DFT results

At the HSE06 level, iridium molybdenum oxide (Ir₂Mo₃O₁₂) (#167) shows a net moment of 0.0 μB/atom.

According to r2SCAN, actinium protactinium hafnium nitride (AcPaHf₂N₄) (#166) has a net moment of 0.0 μB/atom.

At the r2SCAN level, SiB₂O₅ (#33) shows a net moment of 0.0 μB/atom.

At the r2SCAN level, the (100) surface of ScHf3C4 (Pm-3m) shows an adsorption energy of whole NH3 in r2SCAN of -0.89 eV.

According to r2SCAN+rVV10, Mg₇TeI₁₂ (#148) has a density of 4.52 g/cm³, an energy above competing phases of 47 meV/atom and a cohesive energy of 2.79 eV/atom.

According to HSE06 with spin-orbit coupling where it matters, over all directions, BeSi4O9 (P-1) (carriers: electrons) has a mean electron mass of 0.54 m_e.

According to r2SCAN+rVV10, ordered CuAlTe₁.₅Se₀.₅ (#5) has a net moment of 0.0 μB/atom.

At the r2SCAN level, BaMo₃(OH)S₃ (#11) shows a volume of 19 Å³/atom.